DFT results

[GGA-PBE] rhombohedral GeSiCSn in R3m: density of states N(E) averaged over approximately E_F ± 0.4 eV = 0.056 states/eV per atom
[GGA-PBE] orthorhombic TaMo in Cmmm, substitutional iron impurity at the molybdenum site, doped with 25% iron (remark: doubtful): maximum site-projected spin moment = 1.556 μ_B
[PBE+D3] Cd2SSe in P4/mmm, neutral S-on-Se antisite, 32-atom cell, from the pure elements (remark: doubtful: it includes the strain energy of another functional's geometry): E_form = -0.30 eV
[r²SCAN] MgZn2Te3 in Imm2, (100) surface, 6.5 Å film: valence band maximum below the vacuum level = 5.61 eV
[GGA-PBEsol] D023 Pd₃Tl, neutral palladium vacancy (site 1 of 3), 32-atom simulation cell: density of states N(E) averaged over approximately E_F ± 0.4 eV = 0.437 states/eV per atom
[GGA-PBE] In2GaSb3 in Imm2, (010) surface, 13.5 Å film (remark: doubtful: it includes the strain energy of another functional's geometry): specific surface energy = 0.37 J/m2
[PBEsol+D3(BJ)] 2H-CdI2 in P-3m1, sheet, 2 layers: m_h* (harmonic average over directions) = 0.519 m0
[SevenNet-l3i5 (machine-learned potential)] tetragonal Ge₅Si in I4̄m2, (100) surface, H-terminated 4.0 Å slab: surface energy referenced to the bulk and molecular H₂ = 0.346 J/m2
[PET-MAD-S 1.6 (machine-learned potential)] rhombohedral PbCdSeTe in R3m (remark: without LO-TO splitting): maximum zone-center phonon frequency (no LO-TO splitting) = 135 cm⁻¹
[GGA-PBEsol] rhombohedral PdCuSn₂ in R3: average volume per atom = 19.1 Å^3/atom
[vdW-DF-cx] GaBN2 in P3m1, (11-20) surface, 8.6 Å film (remark: doubtful: it includes the strain energy of another functional's geometry): specific surface energy = 0.90 J/m2
[GGA-PBEsol] Hf2Si2PCl in P4mm: computed VBM–CBM gap = 0.00 eV
[GGA-PBEsol] tetragonal hafnium(IV) carbide in I4/mmm, substitutional oxygen impurity at the carbon site, doped at 1 in 16, biaxially strained by +1% in the (001) plane (remark: doubtful): substitution energy E_sub = -4.40 eV
[r²SCAN] monoclinic Sc₂Al₃InN₆ in C2/m (remark: doubtful: the cell and its end members may not have kept one structure): mixing enthalpy with respect to C2/m Sc₅InN₆ and C2/m Al₅InN₆ = 159.5 meV atom⁻¹
[rev-vdW-DF2] orthorhombic yttrium tritelluride in Cmcm, 2D form, 1 monolayer (remark: doubtful: it includes the strain energy of another functional's geometry): enthalpy of formation = -0.90 eV atom⁻¹
[optB86b-vdW] ZnSiPAs, (112̄0) slab, roughly 8 angstroms thick, using the ordered phase's crystallographic axes, outermost arsenic atoms replaced by bismuth: conduction band minimum below the vacuum level = 4.21 eV
[PBE+D3(BJ)] Mo2S3Se in Cm, sheet, 1 layer: computed direct band gap = 1.701 eV
[GGA-PBEsol] zinc-blende SiGe in F-43m, (110) surface, 7.9 Å film, hydrogen-capped: computed direct band gap = 1.168 eV
[GGA-PBEsol] body-centered cubic elemental tantalum, (001) surface, slab thickness = 5.0 Å: work function Φ = 3.82 eV; vs experiment: work function 4.15 eV (single crystal, (001) face)
[MS2] ZrPtGe2 in Pmn21, (100) surface, 4.1 Å film (remark: doubtful): work function Φ = 4.53 eV
[GGA-PBE] ZrTiSi4 in F222, (110) surface, 4.2 Å film (remark: doubtful): density of states N(E) averaged over approximately E_F ± 0.2 eV = 0.413 states/eV per atom
[GGA-PBEsol] cubic BaSrZnTeO₆ in F4̄3m (remark: doubtful: the cell and its end members may not have kept one structure): mixing enthalpy with respect to Fm3̄m Ba₂ZnTeO₆ and Fm3̄m Sr₂ZnTeO₆ = 6.428 meV atom⁻¹
[GGA-PBE] tetragonal WGeSi in P4/nmm: density of states N(E) averaged over approximately E_F ± 0.2 eV = 0.168 states/eV per atom
[PBEsol+D3] orthorhombic Ga₃P₂As in Imm2, (100) surface, slab thickness = 7.8 Å: conduction band minimum below the vacuum level = 4.08 eV